- 2-MnP4 in P-1, -2% biaxial strain in the (010) plane: HSE06 distance from P to its farthest first-shell neighbor 2.328 Å, strain along the (010) plane normal 0.619 %
- Bi2 Br1 La1 O4 in P4/mmm, #123, -1.6% uniaxial strain along [100]: r2SCAN+D3(BJ)-ATM volume per atom 18.2 Å³/atom
- Fe1 Ga1 in Cmcm, #63: PBEsol (remark: not the ground state; without LO-TO splitting) ω_max(Γ) 294 cm-1
- FeCuN in P4/nmm, at 12 GPa: HISS computed energy gap 0.00 eV
- HgSiF6 (mercury(II) hexafluorosilicate) in R-3, #148: r²SCAN computed minimum direct band gap 4.024 eV
- Cs2La2SSe3 in P3m1: WC hole effective mass (harmonic mean over directions) 0.850 m₀
- As1 La2 O2 Sb1 Zn2 in P4mm, #99, +1.6% biaxial strain in the (001) plane: PBEsol minimum optical phonon frequency ω_min at the Γ point (imaginary modes negative) 50.60 cm-1
- Ag2 Au2 In1 Sb1 in P-4m2, #115: vdW-DF-cx N(E) within ~0.2 eV of E_F 0.359 states/eV per atom
- Ga2SbTe2Se2 in Cm: PBEsol volume per atom 27.6 Å³/atom
- SrAl2O4 (strontium aluminate) in Fd-3m, #227: PBEsol (remark: without LO-TO splitting) ω_max(Γ) 751 cm-1
- TiSnTe4 in P3m1, -0.75% biaxial strain in the (0001) plane: r2SCAN+rVV10 volume per atom 30.4 Å³/atom
- Cd1 Mg1 O7 Zn5 in R3m, #160: r2SCAN+D3(BJ) hole effective mass (harmonic mean over directions) 0.810 m₀
- Cu3 Sc2 Zr1 in P4/mmm, #123: r2SCAN+SOC computed energy gap 0.00 eV
- Sc2SnS4 in R-3m: rVV10 (remark: doubtful: the cell is unstable against strain in DFT) elastic constant C11 65.02 GPa, elastic constant C12 36.42 GPa, elastic constant C13 13.18 GPa, elastic constant C33 36.97 GPa, elastic constant C44 -14.67 GPa
- CsZnTlH4 in I4mm: WC average electron effective mass 0.55 m₀
- Fe1 La1 O6 Sr2 in Fm-3m, #225: HSE06 (remark: not the ground state) volume per atom 14.0 Å³/atom